Y4RhIn12 (space group Im-3m) was studied in r²SCAN (remark: metallic, and in good metals electrons carry most of the heat), where its K/G equals 1.86, its P-wave velocity V_P equals 4.00 km/s, its v_t equals 2.24 km/s, its mean sound velocity v_m equals 2.49 km/s, its θ_D equals 258 K and its lower limit of lattice thermal conductivity equals 0.57 W/m·K.
Within r²SCAN, FePd5Se (space group P4/mmm, No. 123) (remark: metallic, and in good metals electrons carry most of the heat) is found to have a K/G of 3.02, a P-wave velocity V_P of 4.65 km/s, a v_t of 2.23 km/s, a mean sound velocity v_m of 2.50 km/s, a θ_D of 298 K and a lower limit of lattice thermal conductivity of 0.81 W/m·K.
Cr2Mn2Fe2GeSi (space group P-4m2, No. 115) was studied in r²SCAN (remark: metallic, and in good metals electrons carry most of the heat), where its K/G equals 2.02, its P-wave velocity V_P equals 5.10 km/s, its v_t equals 2.78 km/s, its mean sound velocity v_m equals 3.11 km/s, its θ_D equals 393 K and its lower limit of lattice thermal conductivity equals 1.1 W/m·K.
Within r2SCAN+U, layered LiFe(SO4)(OH) is found to have a K/G of 1.78, a P-wave velocity V_P of 5.57 km/s, a v_t of 3.15 km/s, a mean sound velocity v_m of 3.51 km/s, a θ_D of 481 K and a lower limit of lattice thermal conductivity of 1.4 W/m·K.
Within r²SCAN, Nb3PSe3 (space group P63/m) (remark: metallic, and in good metals electrons carry most of the heat) is found to have a K/G of 1.52, a P-wave velocity V_P of 5.09 km/s, a v_t of 3.01 km/s, a mean sound velocity v_m of 3.34 km/s, a θ_D of 359 K and a lower limit of lattice thermal conductivity of 0.81 W/m·K.
Ba2Zr6BCl17 (space group I4/m) was studied in r2SCAN+rVV10, where its K/G equals 1.45, its P-wave velocity V_P equals 3.63 km/s, its v_t equals 2.17 km/s, its mean sound velocity v_m equals 2.40 km/s, its θ_D equals 246 K and its lower limit of lattice thermal conductivity equals 0.52 W/m·K.
RbBa(NH2)3 (space group C2/c, No. 15) was studied in r²SCAN, where its K/G equals 1.99, its P-wave velocity V_P equals 3.16 km/s, its v_t equals 1.73 km/s, its mean sound velocity v_m equals 1.93 km/s, its θ_D equals 240 K and its lower limit of lattice thermal conductivity equals 0.64 W/m·K.
Ca2GaRuO6 (space group P21/c) was studied in r²SCAN, where its K/G equals 2.06, its P-wave velocity V_P equals 7.62 km/s, its v_t equals 4.13 km/s, its mean sound velocity v_m equals 4.61 km/s, its θ_D equals 615 K and its lower limit of lattice thermal conductivity equals 1.8 W/m·K.
K4BaU3O12 (space group Im-3m, No. 229) was studied in r²SCAN, where its K/G equals 2.89, its P-wave velocity V_P equals 5.01 km/s, its v_t equals 2.44 km/s, its mean sound velocity v_m equals 2.74 km/s, its θ_D equals 316 K and its lower limit of lattice thermal conductivity equals 0.83 W/m·K.
Ba2Cu2SbAs (space group P-6m2) was studied in r2SCAN+rVV10 (remark: metallic, and in good metals electrons carry most of the heat), where its K/G equals 1.65, its P-wave velocity V_P equals 4.01 km/s, its v_t equals 2.32 km/s, its mean sound velocity v_m equals 2.58 km/s, its θ_D equals 257 K and its lower limit of lattice thermal conductivity equals 0.54 W/m·K.
Within r²SCAN, V3Fe4Zn (space group R-3m, No. 166) (remark: metallic, and in good metals electrons carry most of the heat) is found to have a K/G of 1.65, a P-wave velocity V_P of 5.64 km/s, a v_t of 3.26 km/s, a mean sound velocity v_m of 3.62 km/s, a θ_D of 464 K and a lower limit of lattice thermal conductivity of 1.3 W/m·K.
Within r²SCAN, FePd2Ag (space group R-3m) (remark: metallic, and in good metals electrons carry most of the heat) is found to have a K/G of 3.10, a P-wave velocity V_P of 4.55 km/s, a v_t of 2.16 km/s, a mean sound velocity v_m of 2.43 km/s, a θ_D of 294 K and a lower limit of lattice thermal conductivity of 0.81 W/m·K.
Within r²SCAN, Cr2S3 (space group R-3c) is found to have a K/G of 1.68, a P-wave velocity V_P of 7.01 km/s, a v_t of 4.04 km/s, a mean sound velocity v_m of 4.49 km/s, a θ_D of 519 K and a lower limit of lattice thermal conductivity of 1.3 W/m·K.
InAl2B28 (space group P1, No. 1) was studied in r²SCAN (remark: metallic, and in good metals electrons carry most of the heat), where its K/G equals 1.07, its P-wave velocity V_P equals 11.6 km/s, its v_t equals 7.47 km/s, its mean sound velocity v_m equals 8.20 km/s, its θ_D equals 1222 K and its lower limit of lattice thermal conductivity equals 3.7 W/m·K.
Within r²SCAN, Co2Rh2Ir3 (space group C2/m, No. 12) (remark: metallic, and in good metals electrons carry most of the heat) is found to have a K/G of 1.77, a P-wave velocity V_P of 5.58 km/s, a v_t of 3.17 km/s, a mean sound velocity v_m of 3.52 km/s, a θ_D of 443 K and a lower limit of lattice thermal conductivity of 1.2 W/m·K.
Y3Rh4B4C3 (space group I4/mmm) was studied in r²SCAN (remark: metallic, and in good metals electrons carry most of the heat), where its K/G equals 2.74, its P-wave velocity V_P equals 6.38 km/s, its v_t equals 3.16 km/s, its mean sound velocity v_m equals 3.55 km/s, its θ_D equals 451 K and its lower limit of lattice thermal conductivity equals 1.3 W/m·K.